PtAg2Cu3 (P2/m, monoclinic) by r2SCAN+rVV10 => atomic volume 13.8 A^3/atom